Ba2Nb2TeO10 (Pbca) was studied in r2SCAN shifted to the HSE06 gap, where its refractive index along the a axis at 589 nm equals 2.01, its refractive index n along [010] at λ = 589 nm equals 2.01 and its refractive index n in the crystallographic c direction at λ = 589 nm equals 1.96.
Within DFT (r2SCAN), CrFe (Cmme) is found to have an average volume per atom of 11.4 Å^3/atom.